Calculated properties

compound & symmetry & system & functional & remark & result \\
\hline
clean (0001) face of α-phase Al$_{2}$O$_{3}$ & - & band of the antisymmetric Al-O stretch of O bonded to three Al and Mo (mixed with the Al-F stretch of F bonded to Al and Mo; the lower in wavenumber of 2 such; one mode per cell) at the reacting site after the step MoF6 → MoF5* + F*, 1.4 nm² cell & GGA-PBEsol & not checked against measurements; the product may have lower forms; less sure, as it couples to atoms that were held & IR intensity per cell with the field normal to the surface 6.3 km/mol \\
amorphous SiO$_{2}$ with a surface concentration of 1.4 free –OH sites/nm² & - & etch step (*O)2SiF2 + HF(g) + H2O(g) → (*O)SiF3 + *OH + H2O(g) (HF breaking the Si-O back bond, with H2O as the proton's relay; once the site has reacted with 1 HF), at the Si that starts bonded to F at 1.58, F at 1.58, O at 1.59 and O at 1.61 Å, whose 1.61 Å bond breaks, 1.45 nm² cell & HSE06-D3(BJ)//r²SCAN+rVV10 & one patch of a glass that a learned potential made; one site of one small amorphous model; the surface is metastable, as it has a lower form & calculated band gap of the thin slab before the reaction step, including surface states 7.12 eV; E$_{HOMO}$ (slab, before reaction, vs. vacuum) -9.14 eV; lowest unoccupied level of the slab relative to the vacuum level before reaction -2.01 eV \\
P replacing one Si atom near the interface of the HfO$_{2}$/Si(001) stack after H addition & - & 0.4 Å into the Si from interface 1, the upper (001) face of Si against HfO2 & HSE & one site in one model & total spin moment in charge state -2 0.00 μB \\
reaction Ni(Me-amd)2* + H* → Ni(Me-amd)* + HMe-amd* on Al-terminated NiAl(100) & - & HMe-amd: N,N'-dimethylacetamidine, Me-amd: N,N'-dimethylacetamidinate & rev-vdW-DF2 & a lower path, on which other bonds change too, may exist; the barrier may be far too high, as the path may not begin at the reactant's lowest pose & transition-state Ni–N bond length for the bond being broken 2.03 Å; d$_{TS}$(N-H), forming bond 1.45 Å; magnitude of the imaginary frequency at the transition state in the rigid-slab approximation 923 cm^-1; Q$_{ads}$^TS (Bader, net) -3.19 e; zero-point energy correction to the forward activation energy 0.01 eV \\
bare (110)-oriented tantalum surface & - & C atom (in C2H5; bonded to 2 H and C, and to 3 Ta of the surface) of reacted GaEt3 (split into C2H5Ga (on Ta), C2H5 (on Ta), C2H4 (on Ta) and H (on Ta)), coverage 0.81 per nm² & RPBE ΔSCF on r²SCAN+rVV10 geometries & its lab check passed, but had no case like this; other products may be lower & C 1s core-level binding energy relative to E$_{F}$ (calibrated against one experimental peak) 284.75 eV \\
Ru/Si-terminated CsCl-type RuSi(110) precovered with 7.2 Cl per nm², with SiH$_{2}$Cl adsorbed & - & 0.97 nm² cell & rev-vdW-DF2 & - & sum of net atomic Bader charges over the adsorbate 0.24 e; work-function difference between the surface with and without the adsorbate -0.16 eV; top harmonic vibrational frequency of the adsorbed species 2156 cm^-1 \\
the reaction CH3CH2I* → CH3CHI* + H* on Ir(111) precovered with 4.8 I per nm² & - & 1.03 nm² cell & rev-vdW-DF2 & this method missed its lab check on clean surfaces' barriers & barrier height from the adsorbed reactant to the transition state 0.98 eV; E$_{TS}$ relative to the gas-phase reactant 0.39 eV; E$_{TS}$(covered) − E$_{TS}$(clean), both relative to the gas phase 0.76 eV \\
HfO2 & Pca21 & Y on Hf's site next to Zr on Hf's site, charge 0, spin 1/2, about C1 symmetry, nucleus: O with 3 Hf at 2.13 to 2.25 Å and 1 O at 2.35 Å, with the most spin & r²SCAN on HSE06 geometries & the electron may be partly the host's own & ¹⁷O quadrupolar coupling constant C$_{Q}$ -7.79 MHz; spin-up minus spin-down electron count in the atom's Voronoi cell 0.519 electrons \\
rutile O$_{2}$Sn & P4$_{2}$/mnm & Cr incorporated on the Sn sublattice (Cr$_{\mathrm{Sn}}$), charge +1, spin 1/2, about D2h symmetry & DD-PBE0 on HSE06 geometries & the ground state is unsure & summed spin population Σρ(Cr) 1.31 electrons; summed spin population Σρ(O) -0.34 electrons; summed spin population Σρ(Sn) 0.04 electrons \\
Ru(Me-amd)2(CO)2 adsorbed on Ru(0001) precovered with 5.0 CH3 per nm² & - & 1.59 nm² cell, Me-amd: N,N'-dimethylacetamidinate & r²SCAN+rVV10//rev-vdW-DF2 & the same calculation in rev-vdW-DF2 missed its lab check on clean surfaces & surface binding energy of the adsorbate, E$_{b}$ (negative if bound) -2.63 eV \\
β-Si$_{3}$N$_{4}$(0001) with NH$_{2}$ and NH coverages of 6.0 and 6.0 nm⁻² & - & band of the antisymmetric C-H stretch of CH3 bonded to N (the higher in wavenumber of 2 such; 2 modes per cell) at the reacting site after the step N-Hf(NH2)(NMe2)2* + NH3 → N-Hf(NH2)2(NMe2)* + HNMe2 (earlier: Hf(NMe2)4 binds at N-H and loses NMe2 as HNMe2, then NH3 replaces the grafted group's NMe2 with NH2, releasing HNMe2), 1.5 nm² cell & rev-vdW-DF2 & such values missed their lab check in r2SCAN+rVV10; the product may have lower forms & mean harmonic wavenumber weighted by IR intensity 2984 cm^-1 \\
hydrogen-free a-SiOC containing 9 at.% carbon (Si$_{42}$C$_{10}$O$_{64}$ cell) & - & reaction Si-C + HBr → Si-Br + H-C of one molecule with one Si-C bond, at one 1.89 Å bond picked as typical, with the attacked Si bonded to 2 O and 2 C, and the leaving C to 4 Si at angles of 82°, 112° and 120° to the bond & PBE0-D3(BJ) on r²SCAN+rVV10 geometries & barely checked against measurements; the glass is a bond-switching model; probably about 0.2 eV too low, to judge by coupled cluster on molecules & saddle-point energy (isolated molecule + pristine glass taken as zero) 2.98 eV; reaction barrier measured from the molecule's most stable state beside the bond 3.45 eV \\
zinc-blende GaP & F-43m & Pt on Ga's site, net spin 0 μB at charge -1 and 1 μB at charge -2 & r²SCAN & the spin is unsure; a lower electronic state was found; such energies were too low in their lab check & E$_{em}$ for electron capture at q = -1 (vertical, if radiative) 0.44 eV; vertical optical transition energy for electron ionization at q = -2 0.87 eV; E$_{em}$ for hole capture at q = -2 (vertical, if radiative) 0.97 eV; Franck-Condon photoionization energy for hole release from charge -1 1.41 eV \\
single H$_{2}$ molecule on free-standing pristine H-phase MoS$_{2}$ monolayer & - & - & r²SCAN+rVV10 & r2SCAN+rVV10 missed its lab check on the few such cases measured & physisorption energy (negative if bound) -0.034 eV \\
amorphous In-Zn-O with In:Zn = 1:5 & - & O atom (neighbours Zn at 2.01 Å (which has 4 O), Zn at 2.02 Å (4 O), In at 2.07 Å (4 O), Zn at 2.13 Å (5 O); 2.55 Å from the defect) at an O vacancy (charge 0; the missing O was bonded to 3 In and 2 Zn; nearest metals In at 1.5 Å, Zn at 2.2 Å, Zn at 2.3 Å, In at 2.6 Å and In at 2.6 Å), 1 eV broadening, energy scale calibrated to ZnO's measured peak & r²SCAN with a full core hole & such values missed their lab check; a learned potential made the glass & O K-edge absorption onset at a cross section of 0.25 Mb 531.26 eV; centroid energy of the O K-edge absorption spectrum between 528 and 548 eV 538.14 eV; photon energy of the 1st of 3 absorption maxima at the oxygen K edge 535.1 eV; position of the 2nd of 3 oxygen K-edge absorption peaks 536.8 eV; O K-edge photoabsorption peak location (no. 3 of 3) 539.6 eV \\
AlN & P6$_{3}$mc & substitutional Fe on the Al site at a perfect basal ⟨a⟩ screw dislocation, Burgers vector 1/3⟨11-20⟩, line along ⟨11-20⟩, core structure: shuffle set, in the middle of a six-membered ring, one defect per 12.4 Å of line & HSE06 on r²SCAN geometries & not checked against measurements & 0/-1 charge-state transition energy in the bulk crystal, away from the dislocation, referenced to the bulk valence band edge 3.36 eV \\